Calculated properties

Q: What does B2GP-PLYP-D3(BJ)//ωB97X-D3(BJ) give for the BF(NH3) + F channel of gas-phase BF2(NH3) dissociation (remark: not checked against measurements; a ligand is only loosely held, with no true bond)?
A: The bond dissociation energy at 0 K is 5.60 eV.

Task: estimate the B2GP-PLYP-D3(BJ)//ωB97X-D3(BJ) result for the gas-phase dissociation ZrPhCl3 → ZrCl3 + Ph (remark: not checked against measurements).
Answer: bond dissociation energy at 0 K 3.60 eV

Q: What does r2SCAN-D4//ωB97X-D3(BJ) give for the gas-phase dissociation AlH3(thf) → AlH3 + THF (thf: tetrahydrofuran) (remark: not checked against measurements)?
A: The bond dissociation energy at 0 K is 1.09 eV.

Q: What does CCSD(T)//ωB97X-D3(BJ) give for the gas-phase dissociation NEt3 → CH3CH2N(CH2CH2)CH2CH3 + H (parent molecule: triethylamine) (remark: not checked against measurements)?
A: The bond dissociation energy at 0 K is 4.28 eV.

Q: What does ωB97M-V//ωB97X-D3(BJ) give for the gas-phase dissociation HfI(NMe2)3 → HfI(NMe2)2 + NMe2 (remark: not checked against measurements)?
A: The bond dissociation energy at 0 K is 4.30 eV.

Q: What does PBE0-D3(BJ)//ωB97X-D3(BJ) give for the gas-phase dissociation CrO2H2 → CrO2H + H (remark: not checked against measurements; the double hybrid and the other functionals disagree)?
A: The bond dissociation energy at 0 K is 2.01 eV.

Task: estimate the r2SCAN-D4//ωB97X-D3(BJ) result for the gas-phase dissociation SiMeCl3 → SiMeCl2 + Cl (remark: not checked against measurements).
Answer: bond dissociation energy at 0 K 4.68 eV

Q: What does r2SCAN-D4//ωB97X-D3(BJ) give for the SnO + I channel of gas-phase SnOI dissociation (remark: not checked against measurements)?
A: The bond dissociation energy at 0 K is 0.97 eV.

Task: estimate the PBE0-D3(BJ)//ωB97X-D3(BJ) result for the gas-phase dissociation Ga(C5Me5)Me2 → Ga(C5Me5)Me + CH3 (remark: not checked against measurements).
Answer: bond dissociation energy at 0 K 2.94 eV

Q: What does PBE0-D3(BJ)//ωB97X-D3(BJ) give for the AsH2 + Br channel of gas-phase AsH2Br dissociation (remark: not checked against measurements)?
A: The bond dissociation energy at 0 K is 2.64 eV.

Task: estimate the ωB97M-V//ωB97X-D3(BJ) result for the PtBr2 + O channel of gas-phase PtOBr2 dissociation (remark: not checked against measurements; a ground state's spin is unsure).
Answer: bond dissociation energy at 0 K 2.39 eV

Task: estimate the CCSD(T)//ωB97X-D3(BJ) result for the gas-phase dissociation BCl2(SMe) → BCl2 + SMe (remark: not checked against measurements).
Answer: bond dissociation energy at 0 K 4.43 eV

Task: estimate the B2GP-PLYP-D3(BJ)//ωB97X-D3(BJ) result for the gas-phase dissociation SiMe2Br2 → SiMeBr2 + CH3 (remark: not checked against measurements).
Answer: bond dissociation energy at 0 K 3.81 eV

Task: estimate the PBE0-D3(BJ)//ωB97X-D3(BJ) result for the gas-phase dissociation GaMe(NCO) → Ga(NCO) + CH3 (remark: not checked against measurements).
Answer: bond dissociation energy at 0 K 0.97 eV

Task: estimate the r2SCAN-D4//ωB97X-D3(BJ) result for the gas-phase dissociation Ir(Me-amd)2 → Ir(Me-amd) + Me-amd (Me-amd: N,N'-dimethylacetamidinato) (remark: not checked against measurements).
Answer: bond dissociation energy at 0 K 5.02 eV

Task: estimate the B2GP-PLYP-D3(BJ)//ωB97X-D3(BJ) result for the IrF3 + OH dissociation channel of the isolated IrF3(OH) molecule (remark: not checked against measurements).
Answer: bond dissociation energy at 0 K 3.25 eV